Computed values

C5H12Cl2N2Pd (space group P212121) by r2SCAN meta-GGA (remark: doubtful) -> directional harmonic mean hole mass ⟨1/m$_h$*⟩⁻¹ 4.815 m_e
F$_8$Li$_2$YYb (space group I$\bar{4}$) by r2SCAN meta-GGA (remark: doubtful) -> directional harmonic mean hole mass ⟨1/m$_h$*⟩⁻¹ 8.082 m_e
Al$_2$B$_3$Ga$_2$N$_7$ (space group R3m) by r2SCAN meta-GGA -> directional harmonic mean hole mass ⟨1/m$_h$*⟩⁻¹ 0.687 m_e
HgAl2O4 (space group P-42m) by r2SCAN meta-GGA (remark: doubtful) -> directional harmonic mean hole mass ⟨1/m$_h$*⟩⁻¹ 4.075 m_e
Al2TaNbO8 (space group P-1) by DFT (PBEsol) (remark: doubtful) -> directional harmonic mean hole mass ⟨1/m$_h$*⟩⁻¹ 1.616 m_e
C10H9BrClNO2 (space group P21) by HSE06+D3 (remark: doubtful) -> directional harmonic mean hole mass ⟨1/m$_h$*⟩⁻¹ 4.817 m_e
monoclinic Br$_4$C (space group C2/c), at a pressure of 6 GPa by rVV10 (remark: doubtful) -> directional harmonic mean hole mass ⟨1/m$_h$*⟩⁻¹ 0.982 m_e
Cl$_3$Na (space group R$\bar{3}$m), +1% uniaxial deformation along [1$\bar{1}$00] by HSE06 hybrid DFT (remark: doubtful) -> directional harmonic mean hole mass ⟨1/m$_h$*⟩⁻¹ 2.248 m_e
Hf2Ti2SnS10 (space group C2/m) by rev-vdW-DF2 -> directional harmonic mean hole mass ⟨1/m$_h$*⟩⁻¹ 0.673 m_e
BaO$_{12}$Sn$_4$SrTi$_2$ (space group I4mm), (001) biaxial strain, ε = -2% by DFT (PBEsol) -> directional harmonic mean hole mass ⟨1/m$_h$*⟩⁻¹ 0.678 m_e, ΔE vs. the undeformed cell 1.393 meV per atom, avg. in-plane stress (+ = tension) -0.827 GPa
GePb$_4$Se$_5$ (space group I4) by DFT-LDA -> directional harmonic mean hole mass ⟨1/m$_h$*⟩⁻¹ 0.355 m_e
Ag$_2$GeHgSSe$_3$ (space group Cm) by r2SCAN meta-GGA (remark: doubtful: the gap is so narrow that the bands may be inverted) -> directional harmonic mean hole mass ⟨1/m$_h$*⟩⁻¹ 0.199 m_e
In$_2$S$_3$ (space group Cm) by DFT (PBEsol) (remark: doubtful) -> directional harmonic mean hole mass ⟨1/m$_h$*⟩⁻¹ 1.330 m_e
Ba$_2$Bi$_2$O$_5$ (space group P2$_1$/c), at a pressure of 4.5 GPa by DFT (PBEsol) -> directional harmonic mean hole mass ⟨1/m$_h$*⟩⁻¹ 1.416 m_e
PbCdSe2 (space group P63mc) by DFT-LDA -> directional harmonic mean hole mass ⟨1/m$_h$*⟩⁻¹ 1.063 m_e
Ag$_3$S$_3$TeV (space group R3m) by r2SCAN meta-GGA -> directional harmonic mean hole mass ⟨1/m$_h$*⟩⁻¹ 0.684 m_e, shear modulus (VRH average) 9.46 GPa, VRH Young's modulus 24.94 GPa, C11 40.25 GPa, C12 18.81 GPa
Cd2HgZnTe4 (space group Pm) by r2SCAN meta-GGA -> directional harmonic mean hole mass ⟨1/m$_h$*⟩⁻¹ 0.180 m_e
Pb$_4$Se$_3$SnTe$_2$ (space group R3m) by DFT-LDA (remark: doubtful: the gap is so narrow that the bands may be inverted) -> directional harmonic mean hole mass ⟨1/m$_h$*⟩⁻¹ 0.097 m_e
Br$_3$FH$_2$In$_2$ (space group P3m1) by DFT-LDA -> directional harmonic mean hole mass ⟨1/m$_h$*⟩⁻¹ 2.067 m_e
AsBi$_2$O$_8$V (space group I$\bar{4}$) by SCAN -> directional harmonic mean hole mass ⟨1/m$_h$*⟩⁻¹ 1.136 m_e, median energy of optical transitions 6.343 eV
Ruddlesden–Popper Ba$_3$Hf$_2$S$_7$ (space group I4/mmm) by DFT (PBEsol) -> directional harmonic mean hole mass ⟨1/m$_h$*⟩⁻¹ 0.757 m_e
Hg$_3$S$_2$Se$_4$Zn$_3$ (space group P3m1) by TASK -> directional harmonic mean hole mass ⟨1/m$_h$*⟩⁻¹ 0.346 m_e
RbIBr2 (space group R-3m), on the lattice of KIBr2 by r2SCAN meta-GGA -> directional harmonic mean hole mass ⟨1/m$_h$*⟩⁻¹ 1.736 m_e
GeS$_2$ (space group I$\bar{4}$2d), (100) biaxial strain, ε = +1% by DFT-LDA (remark: doubtful) -> directional harmonic mean hole mass ⟨1/m$_h$*⟩⁻¹ 0.515 m_e
ClCoTe (space group P2$_1$/m) by r2SCAN+rVV10 (remark: doubtful) -> directional harmonic mean hole mass ⟨1/m$_h$*⟩⁻¹ 1.988 m_e
C$_{34}$H$_{16}$ (space group P2$_1$/c), (001) biaxial strain, ε = -1.5% by rVV10 -> directional harmonic mean hole mass ⟨1/m$_h$*⟩⁻¹ 2.391 m_e, ΔE vs. the undeformed cell 0.243 meV per atom, avg. in-plane stress (+ = tension) -0.301 GPa
Au$_2$HgS$_2$Se$_2$Si (space group Fmm2) by TASK -> directional harmonic mean hole mass ⟨1/m$_h$*⟩⁻¹ 0.145 m_e
AsBiRh$_2$S$_2$ (space group P2$_1$) by vdW-DF-C09 -> directional harmonic mean hole mass ⟨1/m$_h$*⟩⁻¹ 0.373 m_e
C7H4Br2O (space group P21/m), +1.5% biaxial strain in the (010) plane by DFT-LDA -> directional harmonic mean hole mass ⟨1/m$_h$*⟩⁻¹ 1.556 m_e
zinc-blende CdSe (space group F$\bar{4}$3m), (110) biaxial strain, ε = +1.6% by SCAN -> directional harmonic mean hole mass ⟨1/m$_h$*⟩⁻¹ 0.216 m_e, ΔE vs. the undeformed cell 3.269 meV per atom, avg. in-plane stress (+ = tension) 1.253 GPa [observed: unstrained CdSe (P63mc): hole mass 0.6 m_e]
AuRhS$_2$ (space group P6$_3$/mmc) by r2SCAN meta-GGA -> directional harmonic mean hole mass ⟨1/m$_h$*⟩⁻¹ 0.860 m_e, shear modulus (VRH average) 36.00 GPa, VRH Young's modulus 97.90 GPa, C11 151.4 GPa, C12 64.96 GPa, C13 92.11 GPa
8H-ZnS (space group P63mc), -1.2% biaxial strain in the (11-20) plane by N12 -> directional harmonic mean hole mass ⟨1/m$_h$*⟩⁻¹ 0.467 m_e [observed: unstrained ZnS (phase not stated): hole mass 0.57 m_e (average weighted mass)]